Computed values

- α-cristobalite SiO2(101) with 4.9 single silanols per nm², band of the wag of OH2 bonded to La (mixed with the rock of OH2 bonded to La; one mode per cell) at the reacting site before the step La-O-H* + HfCl4 → La-O-HfCl3* + HCl (earlier: LaCp3 binds at O-H and loses Cp as CpH, then H2O replaces the grafted group's Cp with OH, releasing CpH (twice)), 1.6 nm² cell: rev-vdW-DF2 (remark: not checked against measurements; other bonds also changed, which the equation doesn't show; less sure, as it couples to atoms that were held) integrated IR absorption intensity per cell, polarised along the surface normal 8.8 km/mol